We ran r²SCAN+SOC on a (110) slab of cubic strontium hexafluorogermanate (SrGeF₆) (space group Fm3̄m) (slab thickness = 5.9 Å) and found that its electron affinity (EA) is 2.45 eV. We ran DFT (PBEsol) on tetragonal Ga₃Mn₂ (space group P4/m) and found that its lowest optical phonon frequency at Γ (imaginary shown as negative) is 125.6 1/cm. We ran HSE06 hybrid DFT on a (110)-oriented cubic AgLuCs₂F₆ surface (space group Fm3̄m) (slab thickness = 9.7 Å) and found that its electron affinity (EA) is 2.79 eV. We ran LDA+SOC on a (111)-oriented film of Tl₃Sr (approximately 8 Å thick, with Ca on the outermost Sr sites) and found that its calculated E_g is 0.00 eV.